crystal	space group	case	method	result
chalcopyrite CuAlS2	I-42d	neutral vacant S site, 32 atoms per supercell	DFT (r2SCAN)	mean radial shift ⟨Δr⟩ of the defect's first neighbours (negative if inward) 0.073 Å; maximum atomic displacement in the host lattice 0.547 Å
GeSi2N4	P2_1/m	Sb atom occupying a Si lattice site (site 1 of 2), x_Sb = 25%	hybrid DFT (HSE06)	theoretical width of the largest electronic gap close to EF 0.839 eV; theoretical HOMO-LUMO energy gap ΔEHL 0.653 eV; total spin magnetic moment of the cell 0.997 Bohr magnetons; largest single-site spin moment (m_max) 0.299 Bohr magnetons
SrCuNiAs2	I-4m2	(100)-oriented surface, 8.3 Å thick film	DFT-PBEsol	WF 3.77 eV
AgCuGa2O4	P-6m2	(11-20) surface, 6.0 Å film	DFT-PBEsol	E_vac − E_VBM 4.93 eV